Computed values

| crystal | space group | theory | result | expt. |
|---|---|---|---|---|
| C7H9N3O2 | P-1 | r²SCAN+rVV10 shifted to the HSE06 gap | refractive index at 589 nm at 35° to the c axis 1.48; real part of the refractive index at 589 nm with the electric field 31° off the b axis 1.81; n(589 nm) at 43° from the a axis 2.36 | - |
| BaCuPuS3 | Cmcm | r²SCAN shifted to the HSE06 gap | index of refraction along a at a wavelength of 589 nm 2.15; refractive index n_b at 589 nm 2.52; refractive index n in the crystallographic c direction at λ = 589 nm 2.82 | - |
| C24H22Mn3N28 | C2 | r²SCAN+rVV10 shifted to the HSE06 gap | n (λ = 589 nm, E nearly ⊥ bc) 1.67; refractive index n_b at 589 nm 2.21; refractive index at 589 nm at 7° to the c axis 2.26 | - |
| BaSnV2O8 | C2/m | r²SCAN shifted to the HSE06 gap | index of refraction along a at a wavelength of 589 nm 1.90; refractive index n_b at 589 nm 1.92; refractive index n in the crystallographic c direction at λ = 589 nm 2.00 | - |
| ordered RaTe0.5S0.5 | R-3m | r²SCAN+rVV10 shifted to the HSE06 gap | n(E ⊥ c) at 589 nm 2.35; refractive index n in the crystallographic c direction at λ = 589 nm 2.36 | - |
| C12H21NO2 | P-1 | r²SCAN+rVV10 shifted to the HSE06 gap | refractive index at 589 nm at 54° to the c axis 1.57; real part of the refractive index at 589 nm with the electric field 25° off the b axis 1.61; n(589 nm) at 33° from the a axis 1.77 | - |
| Bi4Ti3O12 | Aea2 | r²SCAN shifted to the HSE06 gap + spin-orbit coupling | index of refraction along a at a wavelength of 589 nm 2.50; refractive index n_b at 589 nm 2.55; refractive index n in the crystallographic c direction at λ = 589 nm 2.49 | Bi4Ti3O12 (phase not stated): refractive index 2.6725 (at 589 nm), refractive index 2.59 (single crystal) |
| Cs2ZrCl8 | C2/m | r²SCAN+rVV10 shifted to the HSE06 gap | refractive index n in the crystallographic c direction at λ = 589 nm 1.72; refractive index n_b at 589 nm 1.73; refractive index at 589 nm normal to the bc plane 1.94 | - |
| CaY2S4 | Pnma | r²SCAN shifted to the HSE06 gap | index of refraction along a at a wavelength of 589 nm 2.48; refractive index n_b at 589 nm 2.51; refractive index n in the crystallographic c direction at λ = 589 nm 2.42 | - |
| NaInSn2Br8 | P2/m | r²SCAN+rVV10 shifted to the HSE06 gap | refractive index n_b at 589 nm 2.32; n(589 nm) at 15° from the a axis 2.37; refractive index at 589 nm at 17° to the c axis 2.44 | - |
| K2TlSbCl6 | R3 | r²SCAN+rVV10 shifted to the HSE06 gap | n(E ⊥ c) at 589 nm 2.00; refractive index n in the crystallographic c direction at λ = 589 nm 1.97 | - |
| Sm(NH2SO3)3·H2O | P-1 | r²SCAN+rVV10 shifted to the HSE06 gap | n(589 nm) at 24° from the a axis 1.61; refractive index at 589 nm at 46° to the c axis 1.61; real part of the refractive index at 589 nm with the electric field 34° off the b axis 1.64 | - |
| MgMnO2 | Pmmn | r²SCAN+U shifted to the HSE06 gap | index of refraction along a at a wavelength of 589 nm 1.91; refractive index n_b at 589 nm 1.95; refractive index n in the crystallographic c direction at λ = 589 nm 1.92 | - |
| Rb2PaBr4Cl2 | C2/m | r²SCAN+rVV10 shifted to the HSE06 gap | refractive index at 589 nm at 37° to the c axis 1.73; n(589 nm) at 32° from the a axis 1.75; refractive index n_b at 589 nm 1.76 | - |
| Ba3AlSe4Cl | Pnma | r²SCAN+rVV10 shifted to the HSE06 gap | index of refraction along a at a wavelength of 589 nm 2.28; refractive index n_b at 589 nm 2.31; refractive index n in the crystallographic c direction at λ = 589 nm 2.26 | - |
| KVBr4 | P-1 | r²SCAN+U+rVV10 shifted to the HSE06 gap | real part of the refractive index at 589 nm with the electric field 48° off the b axis 1.90; n(589 nm) at 26° from the a axis 2.11; refractive index at 589 nm at 44° to the c axis 2.20 | - |
| Zr2Ni2GaBi | I-42d | r²SCAN shifted to the HSE06 gap + spin-orbit coupling | n(E ⊥ c) at 589 nm 4.53; refractive index n in the crystallographic c direction at λ = 589 nm 4.80 | - |
| Sr4BiO(PO4)3 | P21/m | r²SCAN shifted to the HSE06 gap | refractive index n_b at 589 nm 1.75; n(589 nm) at 28° from the a axis 1.77; refractive index at 589 nm at 58° to the c axis 1.79 | - |
| Li2C2O2N8·4H2O | P-1 | r²SCAN+rVV10 shifted to the HSE06 gap | n(589 nm) at 52° from the a axis 1.47; real part of the refractive index at 589 nm with the electric field 39° off the b axis 1.86; refractive index at 589 nm at 26° to the c axis 1.89 | - |
| K3RuO4F | I4/mcm | r²SCAN shifted to the HSE06 gap | n(E ⊥ c) at 589 nm 1.83; refractive index n in the crystallographic c direction at λ = 589 nm 1.90 | - |
| FrGdMo2O8 | P-3m1 | r²SCAN+U shifted to the HSE06 gap | n(E ⊥ c) at 589 nm 1.79; refractive index n in the crystallographic c direction at λ = 589 nm 1.82 | - |
| Rb2TlMg2Br7 | I4/mmm | r²SCAN+rVV10 shifted to the HSE06 gap | n(E ⊥ c) at 589 nm 1.88; refractive index n in the crystallographic c direction at λ = 589 nm 1.87 | - |
| BiKrF7 | P21/c | r²SCAN+rVV10 shifted to the HSE06 gap | refractive index at 589 nm at 17° to the c axis 1.54; n(589 nm) at 23° from the a axis 1.63; refractive index n_b at 589 nm 1.82 | - |
| Li5Ca9(BO3)7F2 | P1 | r²SCAN shifted to the HSE06 gap | n (λ = 589 nm, E nearly ⊥ bc) 1.61; real part of the refractive index at 589 nm with the electric field 17° off the b axis 1.66; refractive index at 589 nm at 47° to the c axis 1.66 | - |